{"compound": "Li₂NiO₃", "space_group": "#12", "system": "(111) face, spin-restricted", "method": "DFT (r2SCAN)", "surface energy per unit area [J/m^2]": 1.67}
{"compound": "CaSn₂N₂", "space_group": "#164", "system": "(0001) face", "method": "r2SCAN+rVV10", "surface energy per unit area [J/m^2]": 0.19}
{"compound": "LiAl", "space_group": "Pm-3m", "system": "(110) surface", "method": "r2SCAN+rVV10", "surface energy per unit area [J/m^2]": 0.70}
{"compound": "Zr₂VAs₂", "space_group": "#139", "system": "(001) face", "method": "r2SCAN+rVV10", "surface energy per unit area [J/m^2]": 0.74}
{"compound": "SrPt₂Sb₂", "space_group": "#129", "system": "(101) face", "method": "DFT (r2SCAN)", "surface energy per unit area [J/m^2]": 0.71}
{"compound": "PdAgAu", "space_group": "#44", "system": "(013) face", "method": "DFT (r2SCAN)", "surface energy per unit area [J/m^2]": 1.12}
{"compound": "BaGaSi", "space_group": "#187", "system": "(10-10) face", "method": "r2SCAN+rVV10", "surface energy per unit area [J/m^2]": 0.96}
{"compound": "LuNi₂Ga", "space_group": "#225", "system": "(110) face, spin-restricted", "method": "DFT (r2SCAN)", "surface energy per unit area [J/m^2]": 1.24}
{"compound": "LaZrSn", "space_group": "#129", "system": "(001) face", "method": "DFT-PBE", "surface energy per unit area [J/m^2]": 0.44}
{"compound": "RbNi₃Sn₅", "space_group": "#191", "system": "(0001) face, different cut, spin-unpolarized", "method": "DFT-PBE", "surface energy per unit area [J/m^2]": 0.29}
{"compound": "half-Heusler YPdSb", "space_group": "#216", "system": "(100) face", "method": "r2SCAN+rVV10", "surface energy per unit area [J/m^2]": 1.31}
{"compound": "BaSrPtSb", "space_group": "F-43m", "system": "(111) surface", "method": "r2SCAN+rVV10", "surface energy per unit area [J/m^2]": 0.18}
{"compound": "CePa₄", "space_group": "#129", "system": "(001) face", "method": "DFT (r2SCAN)", "surface energy per unit area [J/m^2]": 1.05}
{"compound": "SrNiSn₃", "space_group": "#107", "system": "(101) face, spin-restricted", "method": "DFT-PBE", "surface energy per unit area [J/m^2]": 0.69}
{"compound": "BaCu", "space_group": "#63", "system": "(010) face", "method": "DFT (r2SCAN)", "surface energy per unit area [J/m^2]": 0.23}
{"compound": "SrNi12B6", "space_group": "R-3m", "system": "(12-32) surface, no spin", "method": "DFT (r2SCAN)", "surface energy per unit area [J/m^2]": 2.14}
{"compound": "Ba₂Pt₂SiAs", "space_group": "#4", "system": "(102) face", "method": "DFT (r2SCAN)", "surface energy per unit area [J/m^2]": 0.67}
{"compound": "D03 LaMg₃", "system": "(110) face", "method": "DFT-PBE", "surface energy per unit area [J/m^2]": 0.83}
{"compound": "Sr2PdAu", "space_group": "Fm-3m", "system": "(211) surface", "method": "DFT (r2SCAN)", "surface energy per unit area [J/m^2]": 0.63}
{"compound": "CsAu₄Sn₃", "space_group": "#123", "system": "(101) face", "method": "DFT-PBE", "remark": "perhaps lowered by a distortion", "surface energy per unit area [J/m^2]": 0.22}
{"compound": "YP2", "space_group": "P21/c", "system": "(10-2) surface", "method": "r2SCAN+rVV10", "surface energy per unit area [J/m^2]": 0.97}
{"compound": "Y2Ru2Al", "space_group": "Immm", "system": "(013) surface", "method": "DFT (r2SCAN)", "surface energy per unit area [J/m^2]": 1.44}
{"compound": "SrAl₄", "space_group": "#139", "system": "(101) face", "method": "r2SCAN+rVV10", "surface energy per unit area [J/m^2]": 1.03}
{"compound": "double perovskite Ba₂YNbO₆", "system": "(210) face", "method": "DFT (r2SCAN)", "surface energy per unit area [J/m^2]": 1.30}